First-principles data

[DFT (r2SCAN)] Ni3C (P6322): average volume per atom = 9.6 Å^3/atom
[EAM (force field)] Co2 Ni1 Pd3 (P3m1): average volume per atom = 13.2 Å^3/atom
[DFT (r2SCAN)] Co1 Ir2 Rh1 Y2 (C2/m): average volume per atom = 17.0 Å^3/atom
[hybrid DFT (HSE06)] Cr2 K2 O8 Sr1 (R-3m): average volume per atom = 15.2 Å^3/atom